Simulation summary

Compound	Case	Functional	Remark	Filled Kohn-Sham defect level relative to the conduction band minimum (charge -1) [eV]
an O vacancy holding one H in amorphous Sn-Zn oxide (Sn:Zn = 1:1)	mean over sites	HISS	a learned potential made the glass; not checked against measurements; leaves out levels buried in the valence band, so may be too shallow; some of its traps are shallow in r2SCAN, and may ionise in a larger cell	-1.51